When an isolated Au adatom on strained Ti(0001) (in-plane ε$_{xx}$ = ε$_{yy}$ = −1.5%) is calculated with transition-state theory on PBEsol (remark: not checked against measurements; the program warned about an electronic state), the rate per path of hopping in the easiest direction (25 °C) is 3.3e+10 s⁻¹ and the rate per path of hopping in the easiest direction (100 °C) is 7.1e+10 s⁻¹.